{"compound": "c-silicon", "system": "vacancy–hydrogen defect pair (V_Si–H_i), charge 0, Cs symmetry", "method": "PBEsol at r2SCAN's lattice", "H–Si bond length at the defect (64-site supercell, single k-point) [Å]": 1.519}